First-principles data

Formula & Space group & Theory & Result \\
\hline
hexagonal Ag1 Cu1 O4 Sc2 & P$\bar{6}$m2, hexagonal & r2SCAN + SOC & r2SCAN E$_g$ w/ SOC 2.00 eV \\
monoclinic Pd3 Pt2 Ta2 & C2/m, monoclinic & r²SCAN & CIELAB lightness L* 77; a* value 2; b* value -3; C*$_{ab}$ 4 \\